Computed values

Within HISS, the point defect N_O in α-aluminium oxide (space group R-3c) (net spin 0 μB at charge +3 and 1 μB at charge +2) (remark: it has rearranged away from the named sites; a lower electronic state was found; such values missed their lab check) is found to have a Franck–Condon relaxation energy in charge state +3 after a vertical transition from charge state +2 of 2.98 eV, a Huang–Rhys factor in charge state +3, starting from the geometry of charge state +2 of 32, an effective phonon energy ħΩ in charge state +3, along the +3/+2 configuration coordinate of 92 meV, a Franck–Condon relaxation energy in charge state +2 after a vertical transition from charge state +3 of 5.74 eV, a Huang–Rhys factor in charge state +2, starting from the geometry of charge state +3 of 110 and an effective phonon energy ħΩ in charge state +2, along the +3/+2 configuration coordinate of 53 meV. Within r²SCAN + harmonic transition-state theory, interstitial iodine (I_i) diffusion in titanium disilicide (space group Cmcm) (at rest I takes a site of Si and pushes that atom out, in the fastest direction, along [001]) (remark: not checked against measurements; the lowest interstitial has a host atom off its site, which may take a high barrier to reach; the small cell strains the interstitial, raising its energy; the small cell strains the saddle, raising its energy; a lower path may have been missed; most of the impurity would be trapped at vacancies, so a measured diffusivity would be lower; reaching this path from the most stable site may cost more) is found to have a log₁₀[D(100 °C)/(m² s⁻¹)] of -38.4, a log₁₀[D(400 °C)/(m² s⁻¹)] of -24.4, a log₁₀[D(800 °C)/(m² s⁻¹)] of -17.9, an Arrhenius activation energy Ea of diffusion at 400 °C of 2.34 eV and a log10 D0 (D0 in m²/s, T = 400 °C) of -6.9. Interstitial O in β-Ga2O3 (space group C2/m) (net spin 0 μB at charge 0 and 1 μB at charge -1, in a metastable form at charge 0) was studied in DFT (r2SCAN) (remark: one charge is never the lowest (negative U)), where its generalized coordinate change ΔQ, charge states 0/-1 equals 5.79 amu^½ Å and its maximum atomic displacement between charge states 0 and -1 equals 0.85 Å. Within r²SCAN+rVV10//rev-vdW-DF2, the reaction SiOC(CH3)(CHC(CH3)(O))* → acac* + Si* on Rh(100) (acac: acetylacetonate) (remark: the same calculation in rev-vdW-DF2 missed its lab check; the barrier may be too low, as DFT didn't follow the whole path) is found to have a transition-state energy relative to the adsorbed reactant of 0.57 eV.